amorphous In-Ga-Zn-O (In:Ga:Zn = 2:1:1), Zn atom (bonded to 5 O at 1.85 to 2.49 Å), quenched sample no. 7, free of defects by DFT-r2SCAN (remark: such values missed their lab check; a learned potential made the glass) => ⁶⁷Zn NQCC (C_Q) -36.3 MHz, EFG asymmetry parameter η 0.59